With DFT (r2SCAN), we obtain for MoGdO4Br (space group P-1) a compression modulus of 54 GPa.
Calculations on Ag5Cu2 (space group I4/mmm) with DFT (r2SCAN) yield a mean net atomic charge of Cu from Bader analysis of 0.12 e and a mean net atomic charge of Ag from Bader analysis of -0.05 e.
With hybrid DFT (HSE06), we obtain for Sn2K2RbCl7 (space group Imm2) a calculated lowest direct bandgap of 2.99 eV, a calculated energy gap including spin-orbit interaction of 2.88 eV and a calculated SOC-corrected minimum direct gap of 2.88 eV.
With DFT (r2SCAN), we obtain for Zn7Co5Zr (space group Imm2) an EFG tensor eigenvalue V_zz for Zr of 4.35 ×10²¹ V/m², an EFG asymmetry parameter η at the Zr site of 0.30, a size of the Zr NMR quadrupolar coupling C_Q of 18.5 MHz and a position of the highest-frequency peak in the zirconium NQR spectrum of 5.46 MHz.
Calculations on Sn2Ba (space group P-3m1) with DFT (r2SCAN) yield a CIELAB lightness L* of 75, an a* (CIELAB colour) of 0.00, a yellowness (b*) of -2 and a CIE 1976 a,b chroma of 2.
With r²SCAN+rVV10, we obtain for GaIn2LiI4 (space group P2/m) an electron effective mass of 0.32 mₑ.
Calculations on BiK2HCl6 (space group P1) with r²SCAN+rVV10 yield an energy separation ΔE to the next valence band of 0.43 eV.
With r²SCAN shifted to the HSE06 gap, we obtain for Ga2PbSb2O7 (space group R32) a RI (long-wavelength limit) of 1.97, a high-frequency dielectric constant of 3.89, a refractive index n (λ = 589 nm) of 2.03, a birefringence in the long-wavelength limit of 0.067, a birefringence at 589 nm of 0.077 and an Abbe value of 22.
With DFT (r2SCAN), we obtain for CoHC5O4 (space group C2/m) a conduction-band effective mass at 2° from the normal to the (001) plane of 1.3 mₑ, a m_e*[010] of 1.4 mₑ and an effective electron mass at 2° to the a direction of 1.8 mₑ.
Calculations on Pt9Pd2Ru (space group P4/mmm) with DFT (r2SCAN) yield a Ru 4d orbital occupancy per atom of 7.0, a Ru 4d-band center vs. E_F (occupied states) of -3.20 eV, a Pd 4d orbital occupancy per atom of 9.2, a Pd 4d-band center vs. E_F (occupied states) of -2.82 eV, a Pt 5d orbital occupancy per atom of 8.9 and a Pt 5d-band center vs. E_F (occupied states) of -3.46 eV.
With r²SCAN shifted to the HSE06 gap, we obtain for BaPbTeO6 (space group P312) a n_o(589 nm) of 1.96 and a refractive index for 589 nm light polarised parallel to the c-axis of 1.88.
With DFT (r2SCAN), we obtain for ZnCuMgSc (space group F-43m) a calculated bandgap energy of 0.00 eV.
Calculations on TaV4W5 (space group P4/mmm) with DFT (r2SCAN) yield a 450 nm reflectance of 54 %, a 550 nm reflectance of 55 %, a 633 nm reflectance of 57 % and a 650 nm reflectance of 57 %.
Calculations on Pt2CoFe5 (space group I4/mmm) with DFT (r2SCAN) yield a mean net atomic charge of Fe from Bader analysis of 0.49 e, a mean net atomic charge of Co from Bader analysis of 0.03 e and a mean net atomic charge of Pt from Bader analysis of -1.24 e.
With DFT (r2SCAN), we obtain for Pt2Ag3Au3 (space group Immm) a spectral width of the hyperbolic regime of 0.00 eV and a mean interband ε″ (800–2500 nm) of 29.
Calculations on IrLiF6 (space group R-3) with DFT (r2SCAN) yield an electron effective mass of 34.00 mₑ.